Q: What does r2SCAN+rVV10 give for the (11-20) rhombohedral CdMgSeS surface (R3m, rhombohedral) (CdMgSeS-terminated, with CdMgSeS beneath)?
A: The outward displacement of the outermost Cd atoms relative to the slab centre is -0.35 Å, the outward displacement of the outermost Se atoms relative to the slab centre is 0.41 Å, the outward displacement of the outermost S atoms relative to the slab centre is -0.15 Å and the outward displacement of the outermost Mg atoms relative to the slab centre is -0.56 Å.

Q: What does r2SCAN with HSE06 band edges give for Ba at the Cs position (Ba(Cs)) in tetragonal ZnCs3H5 (I4/mcm, tetragonal) (Wyck. 8h, x/a = 0.18, y/b = 0.68, z/c = 0) (remark: further charges may be stable)?
A: The ZPL energy for hole capture by the 0 charge state is 2.91 eV, the lattice relaxation energy for hole capture by the 0 charge state is 0.54 eV, the mean phonon energy of the q → q + 1 hole-capture transition with q = 0 is 83 meV, the classical activation energy for non-radiative capture of a hole by the defect with charge 0 is 2.59 eV, the emission maximum assuming radiative hole capture by a center of charge 0 is 2.37 eV and the emission linewidth at 300 K for hole capture by the 0 charge state is 0.52 eV.

Q: What does r2SCAN+rVV10 with HSE06 band edges give for Mg on Cu's site in Cu2HgSiTe3S (Cm)?
A: The (+/0) level relative to the valence band maximum is 0.78 eV and the (+/0) level's depth below the conduction band minimum is 0.01 eV.

Task: estimate the hybrid DFT (HSE06) result for the (010) orthorhombic AlBiO4 surface (Cmmm, orthorhombic) (O-terminated, with BiAlO2 beneath, from the bulk band edges).
Answer: electron affinity 7.51 eV